Calculations on CoNi₂Ge₂ [Pmma] with r²SCAN yield a formation energy of -0.19 eV atom⁻¹.